Simulation summary

Formula	Symmetry	Case	Method	Result
wurtzite magnesium sulphide	P63mc, #186	-	GGA-PBEsol	least principal strain coefficient in a field along the polar axis -7.9 pC/N; largest coupling of a shear thickness vibration 12.9 %; largest transverse coefficient e31,f of a clamped film 0.67 C/m²; largest harvesting figure e31,f²/ε 6.3 GPa; sensing figure of a clamped film 9.5 GV/m
CdSe4Zn3	P-43m, #215	-	a calculation of effective masses (r2SCAN on HSE06's structure, without spin-orbit coupling)	distance from the electrons' edge to the other spin's 0.00 eV; electrons' distance to the next band at their edge 1.92 eV; holes' least distance to the next band, among the states near their edge 0.00 eV; hole mass in the lightest direction 0.76 mₑ; hole mass in the heaviest direction 0.76 mₑ; distance from the holes' edge to the other spin's 0.00 eV
Al2GaP3	Cc, #9	-	ensemble Monte Carlo (on r2SCAN's valleys corrected by HSE06)	drift velocity of electrons at 100 kV/cm 1.30 10⁷ cm/s
Cs2Te3	Cmc21, #36	(021) face	r2SCAN+rVV10	surface energy 0.26 J/m²